PBEsol ΔSCF on r2SCAN+rVV10 geometries gives a Si atom (in C5H13O2Si; bonded to 2 O and C, and to N of the surface) of the adsorbed product of the step N-H* + Si(nPr)(OMe)3 → N-Si(nPr)(OMe)2* + MeOH on β-Si₃N₄(0001) slab terminated by 6.0 NH₂ and 6.0 NH per square nanometer of surface (coverage 0.67 per nm²) (remark: not checked against measurements; the product may have lower forms) a core-level Si 2p3/2 binding-energy shift (relative to Si bonded to 3 O and C in gaseous Si(nPr)(OMe)3) of -1.56 eV.

LC-ωPBE-D3(BJ)/SMD//B3LYP-D4 predicts that the rupture of the Si–Br bond of the post-halogen-etch silicon model cluster Si(SiH₃)₃–Br by HF(aq) (3 further explicit waters, etchant at 1 mol/L, associative path) (remark: this method missed its lab check) has a ΔG of the reactant complex vs. separated reactants (25 °C) of 30.1 kJ mol⁻¹, a Gibbs free energy of the first transition state (Si-F bond formation and 2 H transfers) relative to the separated reactants at 25 °C of 35.4 kJ mol⁻¹, a free energy of the adduct intermediate relative to the isolated reactants at 25 °C of 4.1 kJ mol⁻¹ and a Gibbs free energy of the product complex relative to the separated reactants at 25 °C of -4.9 kJ mol⁻¹.

rev-vdW-DF2 predicts that the reaction Al(CH3)3* → Al(CH3)2* + CH3* on Al-terminated θ-CuAl2(001) precovered with 2.2 acac per nm² (1.83 nm² cell, acac: acetylacetonate) (remark: this method missed its lab check on clean surfaces' barriers; the layer has a lower arrangement that the search missed; the layer rearranges into a higher form than its reference, and a lower one may exist; the barrier may be too low, as DFT didn't follow the whole path; getting through the layer probably has a higher barrier) has an activation energy from the adsorbed reactant of 0.96 eV and a TS energy vs. gas-phase reactant of 0.50 eV.

rev-vdW-DF2 gives Rh on Mo's site in free-standing monolayer 2H-MoTe2 (remark: such values missed their lab check) an acceptor ionization energy (0/-1) of 0.95 eV, a transition level ε(0/-1) measured down from the CBM of 0.16 eV and a vacuum-referenced (0/-1) charge transition level of -4.13 eV.

ωB97M-V/SMD//B3LYP-D4 predicts that the second transition state in the aqueous cleavage of the Si-N bond of Si(OSiH3)(NH2)2-NHSiH3 (a cluster model of silicon oxynitride) by OH⁻ (3 further explicit waters, etchant at 1 mol/L, associative path; at this point: H transfer) has a Wiberg index of the scissile Si–N bond to the leaving group of 0.46, a central Si atomic charge (IAO) of 1.73 e and a net atomic charge of the leaving N from IAO population analysis of -1.03 e.

ωB97M-V//ωB97X-D3(BJ) gives the gas-phase dissociation ReO2F⁺ → ReOF + O⁺ (remark: not checked against measurements) a dissociation energy at 0 K of 10.21 eV.

vdW-DF2 predicts that atomic fluorine adsorbate on unpassivated RuO₂(110) (coverage 0.85 per nm²) has a min. d(F–Ru), adsorbate F to surface Ru of 1.93 Å.

GGA-PBEsol predicts that polar orthorhombic (Pca21) ZrO2 with uncompensated vacancies on 1.56% of the O sites (stress-free, Zr32O63 cell, uniform polarization reversal with the polar and spacer layers swapping roles) (remark: not checked against measurements) has a polarization switching barrier of 41.5 meV per formula unit, a relative energy of the reversed state (initial state = 0, dopants not redistributed) of 7.0 meV per formula unit and a P_sp (half the switching charge along c) of 55.2 μC/cm2.